## Fm-3m Au(111) on Pbcm PbO(100)
r2SCAN+rVV10 results
remark: this method failed a lab check: work of separation
separation work: 0.75 J/m²

## tetragonal ThOSe(001)/orthorhombic PtF4(100)
r2SCAN+rVV10 with HSE06 band edges results
VBO (film relative to the substrate): 2.10 eV
CBO (film relative to the substrate): 0.11 eV

## full-Heusler Co2MnGe(110) on a cubic GaP(110) substrate
r2SCAN+rVV10 results
remark: this method failed a lab check: work of separation
separation work: 2.38 J/m²

## monolayer BiOI on Ni(111)
r2SCAN+rVV10 results
unrelaxed work of separation W_sep: 0.701 J/m²
interface distance d: 2.513 angstrom
WF of the contact: 4.941 eV
sheet-induced vacuum level shift: -0.759 eV

## rhombohedral perovskite CsGeI3(11-20) on a tetragonal CdSnAs2(110) substrate
r2SCAN+rVV10 results
separation work: 0.26 J/m²
minimum distance across the interface d_min: 3.16 angstrom
dipole potential step across the interface: -0.46 eV

## CsCl-type TiTc(110) on a cubic K2SiF6(110) substrate
r2SCAN+rVV10 results
minimum distance across the interface d_min: 2.41 angstrom
dipole potential step across the interface: 1.45 eV

## YB2 on β-Ga2O3(100)
r2SCAN with HSE06 band edges results
remark: this method failed its lab check
electron barrier height: 0.10 eV
hole barrier height: 4.09 eV

## orthorhombic TiSi(110) on a layered hexagonal MgMoN2(0001) substrate
r2SCAN+rVV10 results
remark: this method failed a lab check: work of separation
separation work: 1.60 J/m²